NH3 adsorbed on the bare (111) facet of Ag, non-dissociative adsorption, θ = 0.87 nm⁻² by vdW-DF2 → closest bonding distance of adsorbate N to surface Ag 2.53 Å